MnPS4 [P-1] by HSE06 → calculated smallest direct gap 1.33 eV
KTlAgF6 [C2] by HSE06 → calculated smallest direct gap 3.07 eV, calculated band gap including spin-orbit coupling 3.03 eV
Cu3F8 [P2_1/c] by HSE06 → calculated smallest direct gap 2.51 eV
LuWO4 [P2/c] by HSE06 → calculated smallest direct gap 1.65 eV
Ca2AsCl [C2/c] by r²SCAN+rVV10 → calculated smallest direct gap 1.58 eV
NiGaCr4Se8 [F-43m] by HSE06 → calculated smallest direct gap 0.84 eV
CsKNaAs [P-3m1] by HSE06 → calculated smallest direct gap 0.90 eV, calculated band gap including spin-orbit coupling 0.83 eV
Co2VO3(PO4) [Cm] by HSE06 → calculated smallest direct gap 3.22 eV
C6H6IKO4S [P2_1/c] by HSE06 → calculated smallest direct gap 4.68 eV, calculated band gap including spin-orbit coupling 4.56 eV, calculated SOC-corrected minimum direct gap 4.58 eV
NaZnO [C2/m] by HSE06 → calculated smallest direct gap 1.59 eV, calculated band gap including spin-orbit coupling 1.59 eV
C12H16CuN4O4 [P21/c] by HSE06 → calculated smallest direct gap 3.99 eV
Cd2P2O7·2H2O [P-1] by HSE06 → calculated smallest direct gap 5.36 eV, calculated band gap including spin-orbit coupling 5.29 eV
Sr5Ge2P6 [Pbam] by HSE06 → calculated smallest direct gap 0.67 eV, calculated band gap including spin-orbit coupling 0.65 eV
MgSiS3 [P2_1/m] by HSE06 → calculated smallest direct gap 3.06 eV, calculated band gap including spin-orbit coupling 3.01 eV
C12H16S2 [Pc] by HSE06 → calculated smallest direct gap 4.60 eV, calculated band gap including spin-orbit coupling 4.60 eV
C14H10FNOS [P-1] by r²SCAN+rVV10 → calculated smallest direct gap 2.70 eV
LiAcNbN3 [C2/c] by HSE06 → calculated smallest direct gap 2.11 eV, calculated band gap including spin-orbit coupling 1.79 eV, calculated SOC-corrected minimum direct gap 2.06 eV
Tl3Pu3TiS8 [R-3m] by HSE06 → calculated smallest direct gap 1.34 eV
K2Ce2SnSe6 [C2/m] by HSE06 → calculated smallest direct gap 1.13 eV, calculated band gap including spin-orbit coupling 0.98 eV, calculated SOC-corrected minimum direct gap 0.98 eV
sodium tetrachloropalladate (Na2PdCl4) [P4/ncc] by r2SCAN → calculated smallest direct gap 1.46 eV
ScTaCo2Sb2 [Pmn2_1] by HSE06 → calculated smallest direct gap 1.28 eV, calculated band gap including spin-orbit coupling 1.21 eV, calculated SOC-corrected minimum direct gap 1.28 eV
C5H6MnN8 [Fdd2] by HSE06 → calculated smallest direct gap 2.21 eV
Ca3MnN4 [Pnma] by HSE06 → calculated smallest direct gap 0.88 eV
iron oxyfluoride (FeOF) [Pnma] by HSE06 → calculated smallest direct gap 4.01 eV